Simulation summary

Crystal, Space group, System, Functional, Remark, Average electron effective mass [m_0], lab value
W4SeS7, "Cm, #8", "-2.4% biaxial strain in (100), no Poisson relaxation", GFN1-xTB (tight binding), doubtful, 0.59, -
ScCu2AlO4, "P-3m1, #164", -, r2SCAN, -, 0.63, -
GaPO4, I-4, -, MS2, -, 0.55, -
Mo4Se7Te, "Pm, #6", -, LDA, doubtful, 0.81, -
Ge5SiN8, "F-43m, #216", -, PBE, -, 0.39, -
BiSbTe3, "Pmc21, #26", "+1.6% biaxial strain in (001), no Poisson relaxation", PBE+D3(BJ), -, 0.10, -
Na4SnO3, "Cc, #9", -, GLLB-SC, -, 1.39, -
Ba4HfZr3O12, Im-3m, -, PBE, -, 0.47, -
La2S2Te, "I4/mmm, #139", pressurized to 4 GPa, PBE, doubtful, 0.50, -
BaPbHf2O6, "P4/mmm, #123", pressurized to 2.5 GPa, r2SCAN+rVV10, -, 0.80, -
MgZn2O3, "Cmc21, #36", -3% isotropic strain within the (001) plane, PBE, -, 0.23, -
corundum-type In2O3, R-3c, "+3.6% biaxial strain in the (0001) plane, other dimensions held", PBEsol, -, 0.09, unstrained In2O3 (Ia-3): electron mass 0.3 m_e (crystalline)
Cd2ZnCl6, "C2/m, #12", +1.6% isotropic strain within the (010) plane, PBE+D3(BJ), -, 0.39, -
MgGeO2, P4mm, -, PBE+D3(BJ), -, 0.76, -
B12GeC2, "Cm, #8", under uniaxial strain of -2.4% in the [001] direction, PBEsol, -, 0.45, -
HfWO5, "C2, #5", -, mBJ, doubtful, 3.30, -
Ba3Zr2HfO9, "P-3m1, #164", -, PW91, -, 0.49, -
Hf2GeO6, "Immm, #71", -, mBJ, -, 0.74, -
ScInO3, "R3c, #161", pressurized to 9 GPa, PBEsol, -, 0.40, -
Cu2AlGaO4, "Imm2, #44", -1% isotropic strain within the (001) plane, LDA, -, 0.56, -
HfSnSi2O8, Pm, +2% biaxial strain in the (001) plane, AM05, -, 0.40, -
InGaN2, "Cm, #8", -0.75% isotropic strain within the (010) plane, PBEsol, -, 0.07, -
Sr2PbZrO6, "Fm-3m, #225", pressurized to 7.5 GPa, SCAN, -, 0.38, -
Al2AsPO8, P222, -, LDA, -, 0.69, -
Pb2Zn2S3Se, "P3m1, #156", -, PBEsol, -, 0.63, -
ZrSn3C4, P-43m, +0.5% uniaxial strain along [001], LDA, -, 0.39, -
InGa3O6, Cm, "+4.5% biaxial strain in the (001) plane, other dimensions held", PBE, -, 0.17, -
hexagonal cesium magnesium chloride, -, -0.5% isotropic strain within the (0001) plane, r2SCAN, -, 0.39, -
CdTeMoO6, -, "2D form, in-plane ε_xx = ε_yy = +0.5%", LDA, -, 1.02, -
BaSr2Ti2SnO9, "P3m1, #156", -, PBE, -, 1.26, -
LiBaLuTeO6, "F-43m, #216", -, PBE, -, 0.36, -
SrPbZr2O6, "I-42m, #121", under uniaxial strain of +3% in the [100] direction, PBEsol, -, 0.46, -